Computed values

Within r2SCAN, Sr4ZnRe2O12 (space group R-3m) is found to have a me* (∥ ab) of 1.6 m_0 and a c-axis electron effective mass of 3.9 m_0.
tungsten oxytetrafluoride (space group #79) was studied in r2SCAN+rVV10, where its me* (∥ ab) equals 5.6 m_0 and its c-axis electron effective mass equals 15 m_0.
Ba7Sr5Mo4N16 (space group #4) was studied in r2SCAN, where its electron effective mass along [100] equals 0.70 m_0, its electron m* (∥ b) equals 1.0 m_0 and its c-axis electron effective mass equals 19 m_0.
Within r2SCAN+rVV10, (NH4)2CuF4·2H2O (space group C2/c) is found to have a c-axis electron effective mass of 14 m_0.
Within r2SCAN+U, Ba2La3Cr3Ti2O15 (space group Cmmm) is found to have a c-axis electron effective mass of 0.93 m_0 and an electron effective mass along [100] of 15 m_0.
Na2Al2Si3O10·3H2O (space group Cc) was studied in r2SCAN, where its electron m* (∥ b) equals 0.52 m_0 and its me* perpendicular to that axis equals 0.51 m_0.
C7H4OCl2 (space group #4) was studied in r2SCAN+rVV10, where its electron effective mass m* parallel to the reciprocal axis a* equals 2.1 m_0, its c-axis electron effective mass equals 2.8 m_0 and its electron m* (∥ b) equals 18 m_0.
Within r2SCAN, β-NaLiSO4 (space group P31c) is found to have a me* (∥ ab) of 0.58 m_0 and a c-axis electron effective mass of 0.57 m_0.